Computed values

CoAl (cobalt aluminide) [Pm3̄m, cubic], Brᵢ defect, lowest-energy site, Br coordinated by 4 Co and 2 Al / r2SCAN meta-GGA (remark: run without spin, though r2SCAN would give the crystal moments) / d_min(Br-Co) 2.09 Å / d_min(Br-Al) 2.15 Å / distance from Br to the nearest ideal Al lattice site 1.51 Å